Computed values

- wurtzite-type ZnO substituted with lithium on 4.17% of the cation sites and compensating oxygen vacancies on 2.08% of the oxygen sites, unstressed, disorder represented by a single Zn46Li2O47 quasirandom cell: r2SCAN+rVV10 average AIM (Bader) charge of Zn 1.28 e, average AIM (Bader) charge of Li 0.89 e, average AIM (Bader) charge of O -1.29 e
- zinc blende ZnO with Li on 25% of the cation sites and Ga on 25% of the cation sites, stress-free, one quasi-random Zn24Li12Ga12O48 cell: r2SCAN+rVV10 average AIM (Bader) charge of Zn 1.27 e, average AIM (Bader) charge of Ga 1.90 e, average AIM (Bader) charge of Li 0.89 e, average AIM (Bader) charge of O -1.33 e
- Si-doped layered hexagonal ZnO with charge-compensating cation vacancies (Si on 4.17%, vacancies on 4.17% of cation sites), layers held flat, unstressed, disorder represented by a single Zn44Si2O48 quasirandom cell: r2SCAN+rVV10 average AIM (Bader) charge of Zn 1.31 e, average AIM (Bader) charge of Si 3.29 e, average AIM (Bader) charge of O -1.34 e
- B3-type ZnO:Si with cation-site occupancies of 2.08% Si and 2.08% compensating vacancies, unstressed, disorder represented by a single Zn46SiO48 quasirandom cell: r2SCAN+rVV10 average AIM (Bader) charge of Zn 1.28 e, average AIM (Bader) charge of Si 3.29 e, average AIM (Bader) charge of O -1.30 e
- lithium and scandium co-doped ZnO, hexagonal BN-like polymorph with planarity enforced, 16.7% and 16.7% of cation sites respectively, unstressed, disorder represented by a single Zn32Li8Sc8O48 quasirandom cell: r2SCAN+rVV10 average AIM (Bader) charge of Zn 1.30 e, average AIM (Bader) charge of Li 0.90 e, average AIM (Bader) charge of Sc 2.04 e, average AIM (Bader) charge of O -1.36 e